CCSD(T)//ωB97X-D3(BJ) run on reaction of AlCl3 with N2H4 to form Al(NH2NH)Cl2 and HCl in the gas phase finished: reaction enthalpy at 298 K = 38.6 kJ/mol